First-principles data

| Formula | Symmetry | Case | Method | Substitutional energy [eV] |
|---|---|---|---|---|
| Sc3FeSi3 | C2/m | Ni substituting for Fe, 1 in 6 | r2SCAN meta-GGA | -1.0 |